- BaZrWO6 [P-31c, #163]: r2SCAN field gradient Vzz (Ba) -4.43 ×10²¹ V/m², field gradient's asymmetry (Ba) 0.00, quadrupole coupling size (Ba) 25.3 MHz, highest NQR line (Ba) 12.6 MHz, field gradient Vzz (Zr) 2.12 ×10²¹ V/m², field gradient's asymmetry (Zr) 0.00
- Li4TiTe3O12 [P2, #3]: HSE06 calculated least direct gap 3.40 eV, calculated band gap with spin-orbit coupling 3.20 eV, calculated least direct gap with spin-orbit coupling 3.40 eV
- Na2PtCl2F4 [C2/m, #12]: r2SCAN electron mass (along b) 3.3 m_e, electron mass (at 14° from c) 17 m_e, electron mass (at 14° from the normal to the bc plane) 37 m_e
- RbRh(PO4)2 [C2/m, #12]: r2SCAN mean electron mass 3.30 m_e
- C4H12N6O4S2 [C2/c]: r2SCAN+rVV10 electrons per atom (filled shells, C 2p) 2.1, band centre from the valence band top (filled shells, C 2p) -6.14 eV, electrons per atom (filled shells, H 1s) 0.4, band centre from the valence band top (filled shells, H 1s) -7.96 eV, electrons per atom (filled shells, O 2p) 5.0, band centre from the valence band top (filled shells, O 2p) -4.79 eV
- Ag2Hf(PO4)2 [P-3, #147]: r2SCAN shifted to the HSE06 gap onset of direct absorption at 1 per μm 5.21 eV, calculated onset above band gap 0.47 eV, onset of direct absorption at 10 per μm 6.37 eV, direct absorption at 589 nm 0.00 per μm, efficiency of an ideal solar cell 0.5 μm thick by direct absorption 0.0 %
- K2AgNp2Se6 [P-1, #2]: r2SCAN+rVV10 energy of formation -1.28 eV/atom
- MgSnF4 [C2/c]: r2SCAN mean Bader basin volume (Mg) 4.7 Å³, mean Bader basin volume (Sn) 18.6 Å³, mean Bader basin volume (F) 14.9 Å³